Relaxed structures from a DFT study of these cases:
- the reaction Cd* + F* + HCOOH(g) → Cd(HCOO)* + HF(g) at a top Cd atom (originally bonded to 7 F) on CdF2(111)
- the reaction Cd(HCOO)* + F* → Cd vacancy + CdF(HCOO)(g) at a top Cd atom (originally bonded to 7 F) on CdF2(111)
- the reaction Cd* + 2 F* → Cd vacancy + CdF2(g) at a top Cd atom (originally bonded to 7 F) on CdF2(111)
- the reaction Cd* + 2 F* + HCOOH(g) → Cd vacancy + CdF(HCOO)(g) + HF(g) at a top Cd atom (originally bonded to 7 F) on CdF2(111)
- the etch reaction CdF2(s) + HCOOH(g) → CdF(HCOO)(g) + HF(g) of bulk CdF2 (Fm-3m)
- a top Cd atom (originally bonded to 7 F) carrying 1 HCOO (the surface has 1 F fewer) on CdF2(111)

They can include metastable forms and reference structures, such as a clean host or a free molecule. Learned potentials proposed many of the starting structures, and made any amorphous part.

A slab (1 C, 36 Cd, 71 F, 1 H and 2 O atoms), relaxed in r2SCAN+rVV10 with the first 24 atoms held:
111
Lattice="13.1402 0 0 6.5701 11.3798 0 0 0 27.5" pbc="T T F"
F 0 -0.001 6.001
F 6.57 0 6.001
F 3.285 1.897 6.001
F 9.856 1.896 6
F 6.569 3.794 6.001
F 13.14 3.795 6.001
F 3.284 5.689 6.001
F 9.854 5.689 6.001
F 6.571 7.588 6.001
F 13.14 7.586 6.001
F 9.855 9.484 6
F 16.425 9.484 6.001
Cd 2.191 0 6.79
Cd 8.761 0 6.79
Cd 5.476 1.897 6.79
Cd 12.045 1.897 6.79
Cd 2.19 3.793 6.79
Cd 8.761 3.793 6.791
Cd 5.476 5.689 6.791
Cd 12.046 5.69 6.79
Cd 8.76 7.586 6.79
Cd 15.331 7.586 6.79
Cd 5.476 9.483 6.79
Cd 12.046 9.483 6.789
F 4.381 0.001 7.564
F 1.096 1.896 7.562
F 7.666 1.897 7.563
F 4.387 3.801 7.576
F 10.949 3.793 7.564
F 7.655 5.686 7.575
F 14.227 5.69 7.57
F 4.383 7.581 7.567
F 10.95 7.585 7.562
F 7.671 9.491 7.57
F 14.236 9.478 7.561
F 17.524 11.377 7.562
F 2.208 0.025 9.124
F 5.476 1.905 9.118
F 12.049 1.899 9.11
F 2.209 3.793 9.11
F 8.754 3.797 9.119
F 5.478 5.687 9.143
F 12.016 5.687 9.124
F 8.751 7.569 9.11
F 15.333 7.581 9.114
F 5.48 9.478 9.113
F 12.042 9.48 9.109
F 15.331 11.379 9.105
Cd 4.384 0.003 9.887
Cd 10.957 0.002 9.881
Cd 1.11 1.907 9.888
Cd 7.67 1.888 9.886
Cd 4.399 3.806 9.93
Cd 10.946 3.791 9.887
Cd 7.645 5.679 9.931
Cd 14.23 5.688 9.882
Cd 10.934 7.579 9.888
Cd 17.518 7.59 9.886
Cd 7.671 9.488 9.882
Cd 14.23 9.479 9.881
F 13.164 3.795 10.645
F 9.842 9.465 10.644
F 0.012 0.007 10.652
F 3.321 1.944 10.706
F 9.858 1.894 10.656
F 6.588 3.762 10.711
F 9.797 5.683 10.707
F 16.413 5.68 10.679
F 6.586 7.594 10.679
F 13.128 7.58 10.653
F 16.418 9.497 10.655
F 13.141 11.377 10.655
F 10.972 0.004 12.197
F 7.701 1.834 12.225
F 1.114 1.903 12.208
F 11.004 3.792 12.175
F 14.21 5.699 12.211
F 10.934 7.576 12.207
F 17.51 7.605 12.173
F 7.671 9.511 12.211
F 14.221 9.468 12.196
F 10.926 11.334 12.175
F 4.447 3.896 12.333
F 7.542 5.684 12.332
Cd 0.018 0.022 12.988
Cd 3.3 1.906 13.005
Cd 9.904 1.871 12.984
Cd 13.142 3.796 12.986
Cd 9.84 5.683 13.005
Cd 16.366 5.734 12.996
Cd 13.113 7.581 12.987
Cd 6.562 7.661 12.995
Cd 9.852 9.484 12.987
Cd 16.425 9.484 12.984
Cd 13.138 11.325 12.984
Cd 6.653 3.649 13.054
F 5.438 1.751 13.747
F 8.905 3.753 13.745
F 2.198 0.012 13.788
F 12.072 1.895 13.786
F 15.316 3.803 13.777
F 12.032 5.692 13.787
F 8.759 7.603 13.777
F 15.296 7.611 13.775
F 12.034 9.46 13.786
F 18.612 9.525 13.776
F 15.354 11.34 13.775
O 5.184 6.194 14.233
O 6.222 4.405 15.102
C 5.608 5.473 15.205
H 5.401 5.848 16.221

A molecule (1 C, 1 Cd, 1 F, 1 H and 2 O atoms), relaxed in r2SCAN+rVV10:
6
pbc="F F F"
Cd 0.757 1.104 0.155
F 1.838 2.702 0.404
O 0.158 -0.663 -1.046
C -0.665 -0.975 -0.142
O -0.811 -0.294 0.906
H -1.277 -1.875 -0.277
